formula	case	functional	remark	result
a-InGaO (In:Ga = 1:5)	O atom (bonded to 2 Ga at 1.77 to 1.81 Å), quenched structure 6, no defects	HSE06 on r2SCAN geometries	such values missed their lab check; a learned potential made the glass	quadrupole coupling C_Q of ¹⁷O 5.22 MHz
a-GaZnO (Ga:Zn = 1:5)	O atom (bonded to 1 Ga and 2 Zn; 2.67 Å from the defect) at an O vacancy (charge 0; the missing O was bonded to 2 Ga and 1 Zn; nearest metals Ga at 1.3 Å, Ga at 1.5 Å, Zn at 2.6 Å, Zn at 3.1 Å and Zn at 3.1 Å)	r²SCAN	such values missed their lab check; a learned potential made the glass	quadrupole coupling C_Q of ¹⁷O 2.36 MHz; field-gradient asymmetry η 0.50
amorphous In-Ga-Zn oxide (In:Ga:Zn = 1:4:1)	O atom (bonded to 2 Ga and 1 Zn; 3.91 Å from the defect) at interstitial H (charge -1; as H on metal; nearest metals Ga at 1.6 Å, Zn at 1.8 Å, Ga at 2.8 Å, Ga at 2.9 Å and Ga at 3.0 Å)	r²SCAN	such values missed their lab check; a learned potential made the glass; usually not the lowest form at this charge	quadrupole coupling C_Q of ¹⁷O 5.92 MHz; field-gradient asymmetry η 0.21
a-InZnO (In:Zn = 2:1)	O atom (bonded to 2 In and 2 Zn; 2.60 Å from the defect) at an O vacancy with one H 2.7 Å away (charge -1; as H on metal; the missing O was bonded to 3 In and 1 Zn; the metals nearest to the vacant site are In at 1.5 Å, In at 2.1 Å, Zn at 2.2 Å, In at 2.4 Å and In at 3.7 Å)	r²SCAN	such values missed their lab check; a learned potential made the glass; it may ionize in a larger cell; metals trap two of the electrons, and in HSE06 such forms are almost never as stable as charge +1	quadrupole coupling C_Q of ¹⁷O 1.74 MHz; field-gradient asymmetry η 0.85
amorphous oxide with a metal composition of In:Ga:Zn = 1:1:4	O atom (bonded to 1 Ga and 2 Zn at 1.79 to 1.95 Å), quenched structure 6, no defects	HSE06 on r2SCAN geometries	such values missed their lab check; a learned potential made the glass	quadrupole coupling C_Q of ¹⁷O 4.92 MHz
amorphous oxide with a metal composition of In:Ga:Zn = 1:3:6	O atom (bonded to 2 Ga and 1 Zn; 2.89 Å from the defect) at an O vacancy holding one H (charge -1; as H on metal; the missing O was bonded to 2 Ga and 2 Zn; nearest metals Zn at 1.8 Å, Zn at 2.2 Å, Ga at 2.7 Å, Ga at 3.1 Å and Ga at 3.4 Å)	LAK on r2SCAN geometries	such values missed their lab check; a learned potential made the glass; it may ionize in a larger cell; metals trap two of the electrons, and in HSE06 such forms are almost never as stable as charge +1	quadrupole coupling C_Q of ¹⁷O 4.75 MHz
a-InGaO (In:Ga = 2:1)	O atom (bonded to 4 In at 2.14 to 2.31 Å), quenched structure 4, no defects	HSE06 on r2SCAN geometries	such values missed their lab check; a learned potential made the glass	quadrupole coupling C_Q of ¹⁷O 4.42 MHz
a-InGaO (In:Ga = 3:1)	O atom (bonded to 4 In at 2.09 to 2.25 Å) (the higher in coupling of 2 such), quenched structure 8, no defects	r²SCAN	such values missed their lab check; a learned potential made the glass	quadrupole coupling C_Q of ¹⁷O -1.62 MHz; field-gradient asymmetry η 0.67
a-GaZnO (Ga:Zn = 2:1)	O atom (bonded to 2 Ga and 1 Zn; 3.60 Å from the defect) at an O vacancy (charge +2; the missing O was bonded to 3 Ga; nearest metals Ga at 2.5 Å, Ga at 3.3 Å, Zn at 3.3 Å, Zn at 3.4 Å and Ga at 3.5 Å)	HSE06 on r2SCAN geometries	such values missed their lab check; a learned potential made the glass; includes a lasting rearrangement of the glass	quadrupole coupling C_Q of ¹⁷O 4.67 MHz
a-InZnO (In:Zn = 1:1)	O atom (bonded to 3 In and 1 Zn; 3.81 Å from the defect) at interstitial H (charge -1; as H on metal; nearest metals In at 1.9 Å, In at 2.0 Å, In at 2.6 Å, In at 3.2 Å and In at 3.5 Å)	LAK on r2SCAN geometries	such values missed their lab check; a learned potential made the glass; usually not the lowest form at this charge	quadrupole coupling C_Q of ¹⁷O 2.88 MHz
a-GaZnO (Ga:Zn = 5:1)	O atom (bonded to 2 Ga and 1 Zn; 3.06 Å from the defect) at an O vacancy with one H 2.2 Å away (charge -1; as H on metal; the missing O was bonded to 2 Ga and 1 Zn; the metals nearest to the vacant site are Ga at 1.6 Å, Ga at 1.7 Å, Zn at 2.4 Å, Ga at 3.0 Å and Ga at 3.1 Å)	LAK on r2SCAN geometries	such values missed their lab check; a learned potential made the glass; metals trap two of the electrons	quadrupole coupling C_Q of ¹⁷O 5.86 MHz
amorphous oxide with a metal composition of In:Ga:Zn = 2:1:2	O atom (bonded to 2 Ga and 1 Zn; 1.76 Å from the defect) at an O vacancy holding two H (charge +2; as one H on metal and a hydroxyl; the missing O was bonded to 1 In, 1 Ga and 1 Zn; nearest metals Ga at 1.7 Å, In at 2.3 Å, Zn at 2.4 Å, In at 3.3 Å and Zn at 3.4 Å)	LAK on r2SCAN geometries	such values missed their lab check; a learned potential made the glass	quadrupole coupling C_Q of ¹⁷O 3.18 MHz
amorphous oxide with a metal composition of In:Ga:Zn = 1:3:2	O atom (bonded to 2 Ga and 1 Zn; 3.01 Å from the defect) at an O vacancy holding one H (charge +1; as H on metal; the missing O was bonded to 1 Ga and 3 Zn; nearest metals Zn at 1.9 Å, Zn at 1.9 Å, Ga at 2.4 Å, Zn at 3.0 Å and Ga at 3.4 Å)	HSE06 on r2SCAN geometries	such values missed their lab check; a learned potential made the glass	quadrupole coupling C_Q of ¹⁷O 6.27 MHz
a-InGaO (In:Ga = 1:1)	O atom (bonded to 2 In and 1 Ga; 2.42 Å from the defect) at interstitial H (charge -1; as a hydroxyl; nearest metals Ga at 2.3 Å, Ga at 2.6 Å, In at 2.6 Å, In at 2.9 Å and Ga at 3.1 Å)	HSE06 on r2SCAN geometries	such values missed their lab check; a learned potential made the glass; metals trap two of the electrons, and in HSE06 such forms are almost never as stable as charge +1; includes a lasting rearrangement of the glass	quadrupole coupling C_Q of ¹⁷O 5.34 MHz
amorphous oxide with a metal composition of In:Ga:Zn = 1:2:1	O atom (bonded to 2 In and 1 Ga at 1.82 to 2.09 Å), quenched structure 8, no defects	r²SCAN	such values missed their lab check; a learned potential made the glass	quadrupole coupling C_Q of ¹⁷O 5.19 MHz; field-gradient asymmetry η 0.36
non-crystalline InGaZnO₄	O atom (bonded to 1 In, 1 Ga and 1 Zn; 3.53 Å from the defect) at an O vacancy holding one H (charge -1; as H on metal; the missing O was bonded to 1 In, 2 Ga and 1 Zn; nearest metals Ga at 1.5 Å, Zn at 1.7 Å, In at 2.4 Å, Ga at 2.5 Å and Ga at 2.9 Å)	HSE06 on r2SCAN geometries	such values missed their lab check; a learned potential made the glass; it may ionize in a larger cell; metals trap two of the electrons, and in HSE06 such forms are almost never as stable as charge +1	quadrupole coupling C_Q of ¹⁷O 5.78 MHz
a-GaZnO (Ga:Zn = 1:2)	O atom (bonded to 2 Ga and 1 Zn; 3.20 Å from the defect) at an O vacancy with one H 2.8 Å away (charge -1; as H on metal; the missing O was bonded to 3 Ga; the metals nearest to the vacant site are Ga at 1.5 Å, Ga at 1.6 Å, Ga at 2.5 Å, Zn at 3.3 Å and Zn at 3.7 Å)	HSE06 on r2SCAN geometries	such values missed their lab check; a learned potential made the glass; metals trap two of the electrons, and in HSE06 such forms are almost never as stable as charge +1	quadrupole coupling C_Q of ¹⁷O 6.04 MHz
amorphous oxide with a metal composition of In:Ga:Zn = 3:2:1	O atom (bonded to 4 In; 2.98 Å from the defect) at an O vacancy holding two H (charge +2; as one H on metal and a hydroxyl; the missing O was bonded to 3 In and 1 Ga; nearest metals In at 2.1 Å, In at 2.2 Å, Ga at 2.4 Å, In at 2.4 Å and Ga at 3.7 Å)	HSE06 on r2SCAN geometries	such values missed their lab check; a learned potential made the glass	quadrupole coupling C_Q of ¹⁷O -1.80 MHz
a-InZnO (In:Zn = 5:1)	O atom (bonded to 4 In; 3.92 Å from the defect) at an O vacancy with one H 2.8 Å away (charge -1; as H on metal; the missing O was bonded to 2 In and 1 Zn; the metals nearest to the vacant site are In at 1.8 Å, Zn at 1.9 Å, In at 2.5 Å, Zn at 2.7 Å and In at 3.6 Å)	LAK on r2SCAN geometries	such values missed their lab check; a learned potential made the glass; it may ionize in a larger cell; metals trap two of the electrons, and in HSE06 such forms are almost never as stable as charge +1	quadrupole coupling C_Q of ¹⁷O -4.21 MHz
a-InGaO (In:Ga = 1:2)	O atom (neighbours Ga at 1.85 Å (which has 5 O), Ga at 1.91 Å (3 O), In at 2.12 Å (6 O); 2.61 Å from the defect) at an O vacancy holding one H (charge -1; as H on metal; the missing O was bonded to 2 Ga; nearest metals Ga at 1.4 Å, Ga at 1.7 Å, Ga at 2.6 Å, In at 2.9 Å and In at 3.5 Å)	LAK on r2SCAN geometries	such values missed their lab check; a learned potential made the glass; metals trap two of the electrons, and in HSE06 such forms are almost never as stable as charge +1	quadrupole coupling C_Q of ¹⁷O 4.49 MHz; field-gradient asymmetry η 0.42
amorphous oxide with a metal composition of In:Ga:Zn = 5:1:6	O atom (bonded to 1 In and 3 Zn; 3.02 Å from the defect) at two interstitial H from a split H2 (charge 0; as one H on metal and a hydroxyl; the metals nearest to either H are Zn at 1.7 Å, Zn at 1.8 Å, In at 2.7 Å, Zn at 2.7 Å and Zn at 2.7 Å)	LAK on r2SCAN geometries	such values missed their lab check; a learned potential made the glass	quadrupole coupling C_Q of ¹⁷O 1.31 MHz
amorphous In-Ga-Zn oxide (In:Ga:Zn = 4:1:1)	O atom (bonded to 3 In and 1 Ga at 1.87 to 2.41 Å), defect-free, quenched sample 6	r²SCAN	such values missed their lab check; a learned potential made the glass	quadrupole coupling C_Q of ¹⁷O 3.35 MHz; field-gradient asymmetry η 0.36
amorphous oxide with a metal composition of In:Ga:Zn = 2:3:1	O atom (bonded to 1 In and 2 Ga; 3.37 Å from the defect) at interstitial H (charge -1; as H on metal; nearest metals Ga at 1.9 Å, In at 1.9 Å, Ga at 3.0 Å, Ga at 3.2 Å and Ga at 3.3 Å)	r²SCAN	such values missed their lab check; a learned potential made the glass; usually not the lowest form at this charge	quadrupole coupling C_Q of ¹⁷O 5.43 MHz; field-gradient asymmetry η 0.55
amorphous oxide with a metal composition of In:Ga:Zn = 10:1:1	O atom (bonded to 4 In; 3.52 Å from the defect) at interstitial H (charge +1; as a hydroxyl; nearest metals Ga at 2.4 Å, In at 2.6 Å, In at 2.8 Å, In at 2.9 Å and Zn at 3.2 Å)	LAK on r2SCAN geometries	such values missed their lab check; a learned potential made the glass; includes a lasting rearrangement of the glass	quadrupole coupling C_Q of ¹⁷O 3.32 MHz
amorphous In-Ga-Zn oxide (In:Ga:Zn = 2:1:3)	O atom (bonded to 1 In and 3 Zn; 2.95 Å from the defect) at interstitial H (charge -1; as H on metal; nearest metals Zn at 1.7 Å, Zn at 1.7 Å, Zn at 2.5 Å, Zn at 2.7 Å and In at 3.0 Å)	r²SCAN	such values missed their lab check; a learned potential made the glass; usually not the lowest form at this charge; includes a lasting rearrangement of the glass	quadrupole coupling C_Q of ¹⁷O 3.33 MHz; field-gradient asymmetry η 0.49
a-InZnO (In:Zn = 1:5)	O atom (bonded to 2 In and 1 Zn; 3.92 Å from the defect) at interstitial H (charge -1; as a hydroxyl; nearest metals Zn at 2.4 Å, Zn at 2.5 Å, Zn at 2.7 Å, Zn at 2.8 Å and Zn at 2.8 Å)	r²SCAN	such values missed their lab check; a learned potential made the glass; it may ionize in a larger cell; metals trap two of the electrons, and in HSE06 such forms are almost never as stable as charge +1	quadrupole coupling C_Q of ¹⁷O 5.27 MHz; field-gradient asymmetry η 0.35
a-InZnO (In:Zn = 1:2)	O atom (bonded to 1 In and 3 Zn at 1.94 to 2.19 Å), quenched structure 6, no defects	r²SCAN	such values missed their lab check; a learned potential made the glass	quadrupole coupling C_Q of ¹⁷O 2.65 MHz; field-gradient asymmetry η 0.89
a-GaZnO (Ga:Zn = 1:1)	O atom (bonded to 2 Ga and 1 Zn; to 2 Ga and 2 Zn without the defect; 3.46 Å from the defect) at interstitial H (charge +1; as a hydroxyl; nearest metals Ga at 2.4 Å, Zn at 2.4 Å, Ga at 2.7 Å, Ga at 2.7 Å and Zn at 2.9 Å)	LAK on r2SCAN geometries	such values missed their lab check; a learned potential made the glass; includes a lasting rearrangement of the glass	quadrupole coupling C_Q of ¹⁷O 4.76 MHz
amorphous oxide with a metal composition of In:Ga:Zn = 3:1:1	O atom (bonded to 2 In and 1 Ga; 3.01 Å from the defect) at an O vacancy (charge 0; the missing O was bonded to 4 In; nearest metals In at 1.8 Å, In at 1.9 Å, In at 2.3 Å, In at 2.8 Å and Zn at 3.8 Å)	HSE06 on r2SCAN geometries	such values missed their lab check; a learned potential made the glass; the structure isn't a minimum in HSE06; includes a lasting rearrangement of the glass	quadrupole coupling C_Q of ¹⁷O 5.46 MHz
a-InZnO (In:Zn = 1:3)	O atom (bonded to 1 In and 3 Zn; 3.48 Å from the defect) at an O vacancy holding one H (charge -1; as H on metal; the missing O was bonded to 3 In and 1 Zn; nearest metals In at 1.6 Å, In at 2.0 Å, Zn at 2.3 Å, In at 2.7 Å and In at 3.6 Å)	LAK on r2SCAN geometries	such values missed their lab check; a learned potential made the glass; it may ionize in a larger cell; metals trap two of the electrons, and in HSE06 such forms are almost never as stable as charge +1	quadrupole coupling C_Q of ¹⁷O 3.71 MHz
amorphous In-Ga-Zn oxide (In:Ga:Zn = 3:1:2)	O atom (bonded to 2 In, 1 Ga and 1 Zn; 3.72 Å from the defect) at interstitial H (charge +1; as a hydroxyl; nearest metals Zn at 2.4 Å, In at 2.5 Å, Zn at 2.7 Å, In at 2.8 Å and Ga at 2.8 Å)	HSE06 on r2SCAN geometries	such values missed their lab check; a learned potential made the glass	quadrupole coupling C_Q of ¹⁷O 4.52 MHz
amorphous oxide with a metal composition of In:Ga:Zn = 1:1:2	O atom (bonded to 2 In and 1 Ga; 3.33 Å from the defect) at interstitial H (charge -1; as H on metal; nearest metals Zn at 1.7 Å, Zn at 1.8 Å, Zn at 2.8 Å, Zn at 3.0 Å and In at 3.0 Å)	r²SCAN	such values missed their lab check; a learned potential made the glass; usually not the lowest form at this charge	quadrupole coupling C_Q of ¹⁷O 4.40 MHz; field-gradient asymmetry η 0.66